Compound & Symmetry & Case & Theory & Remark & Result & expt. \\
\hline
RaZn$_{2}$P$_{2}$ & P-3m1, #164 & lattice parameters set to RaCd$_{2}$P$_{2}$ values & r²SCAN & - & mean distance to the nearest neighbour 2.690 Å; mean distance from the Zn site to its 4 nearest neighbours 2.621 Å & - \\
Pb$_{4}$S$_{3}$Te & C2/m, #12 & - & PBEsol & - & volume 27.4 Å³ per atom & - \\
Mg$_{3}$Al$_{2}$S$_{5}$Se & R3, #146 & - & HSE06 & - & theoretical smallest direct gap 3.808 eV & - \\
L10 TiIr & - & sheared by +5.4% between the [001] and [100] axes & r2SCAN+rVV10 & - & theoretical band gap 0.00 eV & unstrained TiIr (phase not stated): band gap 0 eV (a metal, no gap) \\
RhAgCuAl$_{5}$ & P3m1, #156 & - & r²SCAN & - & volume 15.4 Å³ per atom & - \\
gray selenium & - & sheared by +1.5% between the [11-20] and [0001] axes & rev-vdW-DF2 & doubtful: it relaxed to a cell whose proportions differ from the given one's by over 8% & onset of strong absorption (10 per μm) 1.098 eV; reflectance at 589 nm 56.43 %; refractive index at 589 nm 5.984; extinction coefficient at 589 nm 2.481; refractive index at 193 nm 1.372; extinction coefficient at 193 nm 1.263 & unstrained Se (P3121): refractive index 3 (at 589 nm, in the basal plane, uniaxial form) \\
Sr$_{2}$AuHg$_{3}$ & Imm2, #44 & - & r²SCAN & - & theoretical band gap 0.00 eV & - \\
W$_{4}$Ag & I4/m, #87 & - & HISS & - & lowest optical phonon at the zone centre (negative if imaginary) 126.8 cm⁻¹ & - \\